Calculated properties

CaSc2Ga6 (P6/mmm)
functional: r2SCAN
average Ca Bader charge: 1.28 e
average Sc Bader charge: 1.45 e
average Ga Bader charge: -0.70 e

Sn₂Pd₈P (C2/m)
functional: r2SCAN
average Pd Bader charge: -0.22 e
average Sn Bader charge: 0.81 e
average P Bader charge: 0.11 e

Al₅GaFe₆ (Cmmm)
functional: r2SCAN
average Fe Bader charge: -0.75 e
average Ga Bader charge: -0.73 e
average Al Bader charge: 1.05 e

TaNbGe (Fmmm)
functional: r2SCAN
average Ta Bader charge: 0.59 e
average Nb Bader charge: 0.71 e
average Ge Bader charge: -1.30 e

FePbKOF₆ (C2/m)
functional: r2SCAN+U
average K Bader charge: 0.90 e
average Pb Bader charge: 1.64 e
average Fe Bader charge: 2.13 e
average O Bader charge: -0.01 e
average F Bader charge: -0.78 e

Pt₃Zr₇ (P6₃mc)
functional: r2SCAN
average Zr Bader charge: 1.12 e
average Pt Bader charge: -2.61 e

Sn₂In₂Mg₅ (C2/m)
functional: r2SCAN
average Mg Bader charge: 1.40 e
average In Bader charge: -1.14 e
average Sn Bader charge: -2.36 e

C16H10Br2O3 (P-1)
functional: r2SCAN+rVV10
average C Bader charge: 0.18 e
average H Bader charge: 0.08 e
average O Bader charge: -1.19 e
average Br Bader charge: -0.02 e

Li₂Ni₃P₄O₁₄ (P2₁/c)
functional: r2SCAN+U
average Li Bader charge: 0.92 e
average Ni Bader charge: 1.42 e
average P Bader charge: 3.89 e
average O Bader charge: -1.55 e

ULiKS₃ (Cmcm)
functional: r2SCAN
average K Bader charge: 0.85 e
average Li Bader charge: 0.87 e
average U Bader charge: 2.12 e
average S Bader charge: -1.28 e

Zr₄O (Cmce)
functional: r2SCAN
average Zr Bader charge: 0.37 e
average O Bader charge: -1.49 e

ZnNb₄ (C2/m)
functional: r2SCAN
average Nb Bader charge: 0.12 e
average Zn Bader charge: -0.49 e

Ir₃RhLa₆ (P2₁/m)
functional: r2SCAN
average La Bader charge: 1.27 e
average Rh Bader charge: -1.73 e
average Ir Bader charge: -1.95 e

Sn₂PdSr (Cmcm)
functional: r2SCAN
average Sr Bader charge: 1.37 e
average Pd Bader charge: -0.96 e
average Sn Bader charge: -0.20 e

VPd₂Se₄ (C2/m)
functional: r2SCAN
average Pd Bader charge: 0.24 e
average V Bader charge: 1.33 e
average Se Bader charge: -0.45 e

C₁₁H₁₇N₅S₂ (P-1)
functional: r2SCAN+rVV10
average C Bader charge: 0.37 e
average H Bader charge: 0.04 e
average N Bader charge: -1.08 e
average S Bader charge: 0.31 e

KSbS₂ (C2/c)
functional: r2SCAN+rVV10
average K Bader charge: 0.82 e
average Sb Bader charge: 1.20 e
average S Bader charge: -1.01 e

Pd9Al2Sb (P4/mmm)
functional: r2SCAN
average Pd Bader charge: -0.46 e
average Al Bader charge: 1.72 e
average Sb Bader charge: 0.68 e

UInCl₆ (R-3)
functional: r2SCAN+U
average In Bader charge: 0.89 e
average U Bader charge: 2.53 e
average Cl Bader charge: -0.57 e

Sr3Al2Si2 (Immm)
functional: r2SCAN
average Sr Bader charge: 1.33 e
average Al Bader charge: 0.40 e
average Si Bader charge: -2.39 e

Al₃Mo₂V₂ (R-3m)
functional: r2SCAN
average V Bader charge: 0.49 e
average Mo Bader charge: -1.32 e
average Al Bader charge: 0.55 e

CsCrOsO6 (P312)
functional: r2SCAN
average Cs Bader charge: 0.93 e
average Cr Bader charge: 1.98 e
average Os Bader charge: 2.81 e
average O Bader charge: -0.95 e

AgSbSe₂ (Pnma)
functional: r2SCAN+rVV10
average Ag Bader charge: 0.35 e
average Sb Bader charge: 0.97 e
average Se Bader charge: -0.66 e

IrAg₂Ca₂O₆ (C2/m)
functional: r2SCAN
average Ag Bader charge: 0.58 e
average Ca Bader charge: 1.59 e
average Ir Bader charge: 2.23 e
average O Bader charge: -1.10 e

CoNi₂AgF₈ (Cmmm)
functional: r2SCAN+U
average Ag Bader charge: 1.22 e
average Ni Bader charge: 1.52 e
average Co Bader charge: 1.65 e
average F Bader charge: -0.74 e

IrNiHf (Cmcm)
functional: r2SCAN
average Hf Bader charge: 1.71 e
average Ni Bader charge: -0.37 e
average Ir Bader charge: -1.35 e

Al₃Ta₄Y₂C₃ (C2/c)
functional: r2SCAN
average Y Bader charge: 1.63 e
average Ta Bader charge: 1.11 e
average Al Bader charge: -0.57 e
average C Bader charge: -1.99 e

Al₂Pb₃F₁₂ (P2₁/c)
functional: r2SCAN
average Pb Bader charge: 1.65 e
average Al Bader charge: 2.64 e
average F Bader charge: -0.85 e

CeI₂Br₆ (C2/c)
functional: r2SCAN+rVV10
average Ce Bader charge: 2.03 e
average I Bader charge: 0.25 e
average Br Bader charge: -0.42 e

Au₅Ba₈Ge (I-4)
functional: r2SCAN
average Ba Bader charge: 1.16 e
average Au Bader charge: -1.45 e
average Ge Bader charge: -1.97 e

BiErTl₂S₄ (P2/m)
functional: r2SCAN+rVV10
average Tl Bader charge: 0.61 e
average Er Bader charge: 1.96 e
average Bi Bader charge: 1.37 e
average S Bader charge: -1.14 e

C₈H₁₀Cd₂N₄O₁₀S (P-1)
functional: r2SCAN+rVV10
average Cd Bader charge: 1.42 e
average C Bader charge: 0.93 e
average O Bader charge: -1.32 e
average N Bader charge: -1.33 e
average H Bader charge: 0.42 e
average S Bader charge: 4.08 e